First-principles data

- Ca3Sr2Ba4 [C2/m, #12], (100) face, thickness t = 9.4 Å: DFT-r2SCAN mean distance to the nearest neighbour 4.079 Å, distance between the film's outermost nuclei 8.450 Å, shortest distance between two atoms 4.008 Å
- PdHg [P213], (001) surface, 7.8 Å film: DFT-r2SCAN mean distance to the nearest neighbour 2.684 Å, distance between the film's outermost nuclei 5.966 Å, shortest distance between two atoms 2.641 Å